Simulation summary

Calculations on the ligand-exchange equilibrium [TeO(OH)2(H2O)] + C2H2O4 ⇌ [Te(C2HO4)(OH)3] + H2O in water (ligand, in any protonation state: oxalate) with DLPNO-CCSD(T)/CBS//B3LYP-D4 plus ωB97M-V/SMD solvation with no outer waters (remark: not checked against measurements, and ωB97M-V/SMD's mean absolute error on binding constants is 9.3 log units) yield a decimal logarithm of the equilibrium constant K at 25 °C of 3.9.
Calculations on gaseous SiH(OH) (name: hydrido(hydroxo)silicon) with binary-encounter-Bethe (BEB) theory on G0W0 levels//ωB97X-D3(BJ) (remark: not checked against measurements) yield a kiz (Maxwellian, Te = 2 eV) of 2.9e-16 m³/s, a kiz (Maxwellian, Te = 3 eV) of 1.9e-15 m³/s, a kiz (Maxwellian, Te = 5 eV) of 1e-14 m³/s and a kiz (Maxwellian, Te = 10 eV) of 4.7e-14 m³/s.